{"compound": "alpha-cristobalite germanium dioxide", "space_group": "P41212", "system": "P_Ge defect, substitution level 1/8", "method": "r²SCAN", "unit-cell edge length a [angstrom]": 5.017, "unit cell dimension c [angstrom]": 7.076, "average distance from the dopant site to its 4 nearest neighbors [angstrom]": 1.542, "relative change in volume per atom [%]": 0.858}
{"compound": "tetragonal Al9NiRu2Ti4", "space_group": "P4mm", "system": "Hf_Ti defect (site 4 of 4), substitution level 1/8", "method": "GGA-PBEsol", "density of states within about 0.4 eV of the Fermi energy [states/eV per atom]": 0.666}